Simulation summary

The Vac_{Al} defect in θ-aluminium oxide (4-coordinate Al site, mean Al–O bond length 1.77 Å, spin-only moments 3 μB (charge +2) and 2 μB (charge +1)) was studied in DFT-HSE06 (remark: the same atoms are lower as another defect; the spin is unsure), where its mass-weighted lattice relaxation ΔQ between the +2 and +1 charge states equals 1.90 amu^½ Å and its max. atomic displacement, +2/+1 equals 0.20 Å.
Interstitial hydrogen diffusion in tantalum mononitride (TaN) (P6̄2m) ((001) in-plane diffusion, the slowest direction, tunnelling not included) was studied in RPBE + harmonic transition-state theory on rescaled r2SCAN geometries and vibrations (remark: not checked against measurements), where its log10 diffusivity (m²/s, T = 100 °C) equals -44.6, its log10 diffusivity (m²/s, T = 400 °C) equals -27.1, its log10 diffusivity (m²/s, T = 800 °C) equals -19.0 and its log₁₀ of the diffusivity prefactor in m²/s at 400 °C equals -5.3.
Zr at the (20-21)[1-210] symmetric tilt grain boundary in hcp Ru (one solute atom per 0.72 nm²) was studied in DFT-PBEsol (remark: only its sign in r2SCAN was checked against measurements), where its Rice-Wang embrittlement energy per solute atom, signed negative for embrittlers and positive for cohesion enhancers, solute at its lowest-energy site on either fracture surface equals -0.77 eV.
Within PBEsol ΔSCF on r2SCAN+rVV10 geometries, a Hf atom (bonded to 6 C and 2 Cl, and to 2 O of the surface) of intact adsorbed HfCp2Cl2 on hydroxylated m-ZrO₂(1̄11) at a bridging OH coverage of 4.5 nm⁻² (adsorption density 0.75 nm⁻²) (remark: its lab check passed, but had no case like this; partly dissociated, with a bond stretched by over 18%; its calibration, in a metal, may not carry over; at best metastable, as a reacted form is lower; a bond of the surface opens; less sure for a transition metal in a compound) is found to have a BE(Hf 4f7/2) relative to E_vac of the surface prior to adsorption (single-line experimental calibration) of 20.93 eV.
Ruddlesden-Popper Sr5Ti4O13 with 2 K for Sr and 2 Ta for Ti in 2 formula units (lowest arrangement found, stress-free, space group C2) was studied in r2SCAN+rVV10 (remark: not checked against measurements), where its O character of the VBM equals 0.98 and its CBM Ti fraction equals 0.94.
Within harmonic transition-state theory on optB88-vdW//rev-vdW-DF2, the reaction Zr(cyclo[CCHCHCHCH])Cl3* → ZrCl3* + cyclo[CCHCHCHCH]* on Si-terminated ZrSi2(021) (axes c < a < b) (remark: the same calculation in rev-vdW-DF2 missed its lab check on barriers; close to its periodic image, so may depend on the cell's size; DFT didn't follow the whole path) is found to have a 200 °C forward rate constant, log10(k/s⁻¹) of 2.9, a 300 °C forward rate constant, log10(k/s⁻¹) of 4.5, a 400 °C forward rate constant, log10(k/s⁻¹) of 5.6 and a log10 of the reverse reaction rate per site in s⁻¹ at unit coverages and 300 °C of 3.9.
An ordered monolayer of the sulfonic acid C4H10O3S (R-SO3H → RSO3* + ½ H2, R = butyl) on bare Cu(100) (3.94 molecules per nm², 1 per cell) was studied in optB88-vdW on rev-vdW-DF2 geometries (remark: not checked against measurements; noisy by about 0.05 eV), where its surface work function prior to functionalisation equals 4.82 eV.
Within RPBE, Ti₂AlN (P6₃/mmc) (MAX phase, tensile loading along [21̄1̄0] under uniaxial-stress conditions) is found to have a true stress σ at a tensile strain of 15% of 24.4 GPa and a true stress σ at a tensile strain of 17.5% of 26.6 GPa.
Within DFT-r2SCAN, one chlorine atom introduced into the amorphous Ru₈₀P₂₀ structure (results from individual cells averaged) (remark: not checked against measurements; a learned potential made the glass) is found to have a ΔE_ZPE for the activation energy of permeation from Cl₂(g) of 0.03 eV.
Within DFT-r2SCAN, Pt at the coincidence interface of Cu(111) with Ti-terminated TiN(111) (substituting for Cu 1.1 Å from the interface plane, one solute atom per 0.66 nm², matched at 4:3 surface cells, rotated by 30°, TiN strained by -2.4% and -2.4%) (remark: not checked against measurements; an idealized interface, with no sites tried inside the TiN) is found to have a dopant or impurity segregation energy, bulk Cu substitutional site as zero (negative if trapped) of -0.40 eV.
Ga2O3 (C2/m) (β-gallia-type structure, axes b < c < a, β = 104°, in compression along [001], other stresses relaxed) was studied in RPBE, where its σ_true (compression positive) at compressive strain ε = 0.8% equals 1.66 GPa, its σ_true (compression positive) at compressive strain ε = 2% equals 4.17 GPa, its σ_true (compression positive) at compressive strain ε = 4% equals 8.58 GPa, its σ_true (compression positive) at compressive strain ε = 6% equals 13.0 GPa, its σ_true (compression positive) at compressive strain ε = 8% equals 17.7 GPa and its σ_true (compression positive) at compressive strain ε = 10% equals 22.6 GPa.
Within PBEsol on rescaled r2SCAN geometries, a freestanding 1.05-nm-thick (0001)-oriented thin film of vanadium disilicide (VSi₂) (P6₂22) (conduction along [112̄0] at 300 K, 5 atomic planes thick) (remark: not checked against measurements) is found to have a ballistic electrical conductance per unit width with a rigid -0.2 eV shift of the Fermi level of 5.38 G₀/nm, a ballistic electrical conductance per unit width with a rigid -0.1 eV shift of the Fermi level of 5.37 G₀/nm, a ballistic electrical conductance per unit width with a rigid +0.1 eV shift of the Fermi level of 5.63 G₀/nm and a ballistic electrical conductance per unit width with a rigid +0.2 eV shift of the Fermi level of 5.42 G₀/nm.
An ordered alloy with niobium at a site fraction x = 1/16 on the molybdenum sublattice of molybdenum (Mo) (Im3̄m) (Mo₁₅Nb cell in Pm-3m, no net charge, uniaxial-stress tension in [100], other stress components zero) was studied in DFT-r2SCAN, where its strain perpendicular to both the pulling direction and [010] at 15% axial extension equals -4.1 % and its strain perpendicular to both the pulling direction and [010] at 17.5% axial extension equals -5.0 %.
Within ωB97M-V/SMD//B3LYP-D4, TS2 (Si–O hydrolysis by H2O, SiO₂ model cluster Si(OH)F₂-OSiH₃, aqueous phase) (4 further explicit waters, in pure water, associative path; at this point: H transfer) is found to have a Wiberg index of the scissile Si–O bond to the leaving group of 0.65, a charge of the central Si in Knizia's intrinsic atomic orbital scheme of 1.96 e and a partial charge on the leaving oxygen from intrinsic atomic orbital analysis of -1.01 e.
Within DFT-HSE06, the Hf_{Al}–Be_{Al} center in aluminium nitride (AlN) (charge -1, spin 1/2, about C1 symmetry, nucleus: Hf with 5 N at 2.00 to 2.74 Å, part of the defect and with the most spin) (remark: hardly checked against measurements for such a metal; the orbital term is left out, and may be large; the isotropic part lacks core polarization) is found to have an isotropic hyperfine coupling constant of ¹⁷⁷Hf of 90.5 MHz and an axial part (A∥ − A_iso)/2 of the ¹⁷⁷Hf hyperfine tensor of 19.4 MHz.
The reaction O-W(NtBu)2(NMe2)* + H2 → O-WH(NtBu)2* + HNMe2 (co-reactant's ligand exchange; following O-H* + W(NtBu)2(NMe2)2 → O-W(NtBu)2(NMe2)* + HNMe2; the grafted W is bonded to one O of the surface) on α-cristobalite SiO₂(101) surface with 4.9 single silanol groups/nm² (cell area 1.63 nm²) was studied in transition-state theory on RPBE//r2SCAN+rVV10 (remark: r2SCAN+rVV10 missed its lab check on barriers), where its log10(r/s⁻¹) per free site from the gas at 1 Torr and 100 °C equals -20.2, its log10(r/s⁻¹) per free site from the gas at 1 Torr and 200 °C equals -15.2, its log10(r/s⁻¹) per free site from the gas at 1 Torr and 300 °C equals -11.9 and its log10(r/s⁻¹) per free site from the gas at 1 Torr and 400 °C equals -9.6.
aluminium phosphide (AlP) (F4̄3m) (shear plane (111), shear direction [1̄1̄2], remaining stresses zero) was studied in DFT-r2SCAN (remark: past the first instability in r2SCAN), where its lowest Christoffel eigenvalue ρv² over all propagation directions at 28% shear strain equals -0.2 GPa and its lowest Christoffel eigenvalue ρv² over all propagation directions at 31.5% shear strain equals -5.6 GPa.
A surface Pd atom (bonded to 9 Pd, and to W of the adsorbate; 0.1 Å above the adsorbate-free surface's top heavy atom; one of 3 alike) beside the adsorbed product of the step WF6 → WF5* + F* on clean Pd(111) (adsorption density 0.95 nm⁻²) was studied in r2SCAN on r2SCAN+rVV10 geometries (remark: the product may have lower forms), where its ground-state q_Bader(Pd) equals -0.04 e, its net Bader charge of the core-ionized palladium atom, core-hole charge included equals 0.15 e and its range of initial-state Pd 3d5/2 core-level shifts among like atoms (max − min) equals 0.08 eV.
Within harmonic transition-state theory on RPBE//rev-vdW-DF2, bond cleavage in SiH₂Cl₂* giving SiHCl₂* + H* on Si-terminated C54-TiSi₂(111) after preadsorption of 5.9 I atoms nm⁻² (supercell area of 1.36 nm²) (remark: the surface itself rearranges; an adsorbed state may be short-lived; the layer has a lower arrangement that the search missed; counts from the reactant's rearranged layer; the top may be too high, as its layer is in a higher form than the reactant's) is found to have a log10 of the reverse reaction rate per site in s⁻¹ at unit coverages and 300 °C of 9.6.
OH-covered amorphous HfO₂ (6.7 nm⁻²) at a HCl coverage of 6.7 nm⁻² (1.20 nm² supercell) was studied in RPBE//r2SCAN+rVV10 (remark: a rebuilt layer, which a real surface needn't reach; one patch of a glass that a learned potential made), where its shift of the vacuum level from the unmodified surface, relative to the potential deep in the slab equals 1.74 eV.
Within r2SCAN-D4/SMD//B3LYP-D4 with no outer waters and a literature proton hydration energy, the aqueous half-reaction [MoO2F(OH)(H2O)2] + e⁻ ⇌ [MoOF(OH)3(H2O)]⁻ (remark: the same calculation in ωB97M-V/SMD missed its lab check; the method's mean absolute error on like measurements is 0.26 V) is found to have an E⁰ vs. standard hydrogen electrode of -0.48 V.
An N atom (bonded to H, N and C) of intact adsorbed benzotriazole on clean Si-Co-Si trilayer-terminated CoSi₂(111) (adsorption density 0.91 nm⁻²) was studied in RPBE ΔSCF on r2SCAN+rVV10 geometries (remark: not checked against measurements), where its core-level N 1s binding-energy shift (relative to N bonded to H, C and N in gaseous benzotriazole, after adding the adsorbate-free surface's work function) equals -0.58 eV.
Within DFT-HSE06, Cl on Si's site in diamond cubic Si (Fd-3m) (charge 0, spin 1/2, about C1 symmetry, nucleus: Si with 3 Si at 2.31 to 2.32 Å, with the most spin) (remark: may be spin-contaminated; the isotropic part lacks core polarization) is found to have a ²⁹Si isotropic hyperfine coupling constant of -221 MHz and an axial component b of the ²⁹Si hyperfine tensor (A∥ = a + 2b) of -57.4 MHz.
Within RPBE + harmonic transition-state theory on rescaled rev-vdW-DF2 geometries and vibrations, outward N diffusion at the (0001) surface of ferromagnetic Co (least tightly bound of 5 adsorbed N per cell (10.5 per nm²), returning to its most stable surface site from its most stable site up to 2.15 Å below, with the others kept on the surface) (remark: not checked against measurements; metastable, as a structure with another adatom moved lies lower; a lower route may have been missed) is found to have a log10 k (k in s⁻¹) at 200 °C of 3.7, a log10 k (k in s⁻¹) at 300 °C of 5.3 and a log10 k (k in s⁻¹) at 400 °C of 6.4.